Computed values

OFR2 gives Ag5GaAs (space group P4/mmm) a density of states within about 0.2 eV of the Fermi level of 0.317 states/eV per atom.
r2SCAN meta-GGA gives IrB (space group Cmcm) a density of states within about 0.2 eV of the Fermi level of 0.112 states/eV per atom.
DFT (PBEsol) predicts that LiRuPb2O6 (space group R3) has a density of states within about 0.2 eV of the Fermi level of 0.397 states/eV per atom and a spin polarisation near the Fermi level of 16.78 %.
AM05 predicts that A15 Nb3Al (space group Pm-3n) has a density of states within about 0.2 eV of the Fermi level of 1.537 states/eV per atom, an elastic constant C11 of 264.7 GPa, an elastic constant C12 of 124.8 GPa and an elastic constant C44 of -43.32 GPa.
N12-SX predicts that Mg2AlSi2 (space group Immm) (-0.8% uniaxial strain along [010]) has a density of states within about 0.2 eV of the Fermi level of 0.277 states/eV per atom.
TM gives SnC (space group Fm-3m) a density of states within about 0.2 eV of the Fermi level of 0.411 states/eV per atom and a mean Fermi velocity of 6.466 10⁵ m/s.
optB88-vdW predicts that In4NAs2Sb (space group R3m) (-3% uniaxial strain along [0001]) has a density of states within about 0.2 eV of the Fermi level of 0.122 states/eV per atom.
r2SCAN meta-GGA gives MgCo2 (space group Fd-3m) (spins parallel) a density of states within about 0.2 eV of the Fermi level of 0.739 states/eV per atom, a spin polarisation near the Fermi level of -57.27 % and a largest spin moment on one atom of 1.836 μB.